Calculated properties

formula, space group, method, energy separation between the two highest valence bands [eV]
tetragonal NaPrO2, I4_1/amd, r2SCAN, 0.00